First-principles data

Task: estimate the PBE result for Sn₂Sc₂Te₅ (space group Cm).
Answer: mean electron effective mass 0.79 m_e

Task: estimate the r2SCAN result for ordered In₀.₇₅Ga₀.₂₅Te (010) (space group P1̄) (slab thickness = 20.9 Å) (remark: doubtful: it includes the strain energy of another functional's geometry).
Answer: surface energy 0.24 J/m2

Q: What does SevenNet-l3i5 (machine-learned potential) give for ordered Ga₀.₂₅Al₀.₇₅As (010) (space group Cm) (slab thickness = 6.0 Å)?
A: The surface energy is 0.62 J/m2.

Q: What does LDA give for vanadium nitride (110) (space group F4̄3m) (slab thickness = 13.8 Å)?
A: The density of states within about 0.2 eV of the Fermi level is 0.811 states/eV per atom.

Task: estimate the WC result for CoNiSi4 (space group P4/mmm).
Answer: density of states within about 0.4 eV of the Fermi level 0.203 states/eV per atom

Q: What does r2SCAN+D3(BJ) give for beta-molybdenum disilicide (112̄0) (slab thickness = 8.4 Å)?
A: The surface energy is 2.70 J/m2.

Q: What does PBE give for ordered Ga₁.₅Al₁.₅As₁.₅Sb₀.₅Bi (010) (space group Cm) (slab thickness = 12.8 Å)?
A: The surface energy is 0.38 J/m2.

Task: estimate the optB86b-vdW result for VCrB₄ (space group Immm) (remark: doubtful: it includes the strain energy of another functional's geometry).
Answer: energy of mixing from VB2 and CrB2 in the P6/mmm structure -5.335 meV/atom